Calculated properties

DFT (LDA) run on V8Pd [I4/mmm], at 4.5 GPa finished: density of states within about 0.2 eV of the Fermi level = 0.965 states/eV per atom
r2SCAN+rVV10 run on La2PdCu [Amm2] finished: density of states within about 0.2 eV of the Fermi level = 0.939 states/eV per atom, mean Fermi velocity = 3.486 10⁵ m/s